Formula & Space group & Functional & DOS within ~0.2 eV of EF [states/eV per atom] \\
\hline
HfZrN₂ & Pmma & r²SCAN & 0.261 \\